Computed values

We ran r2SCAN+U on MnPdF4 (I-4m2, No. 119) and found that its largest atomic magnetic moment is 4.29 Bohr magnetons, its spontaneous magnetization is 0.00 T and its energy gain of the FM state over the most stable alternative spin configuration is -73 meV per magnetic atom.
We ran PBEsol+DMFT at 600 K with a fixed double counting, paramagnetic on FeNiP (P-62m, No. 189) (double counting: fixed, kelvin: 600) and found that its calculated paramagnetic-phase band gap from dynamical mean-field theory is 0.0 eV, its mass enhancement m*/m from DFT+DMFT is 2.1, its Sommerfeld constant per formula unit calculated within DMFT is 27.5 mJ/(mol K²), its maximum single-axis long-lived local moment of the paramagnetic phase from DMFT is 0.8 Bohr magnetons and its maximum instantaneous local moment along a single axis (DMFT) is 1.79 Bohr magnetons.
We ran r2SCAN on Na2Au2Si (Fdd2, No. 43) and found that its cell volume per atom is 22.4 Å3/atom.
We ran r2SCAN+U on CoMn2O6 (P4_2/mnm, No. 136) and found that its ΔE_f is -1.50 eV per atom.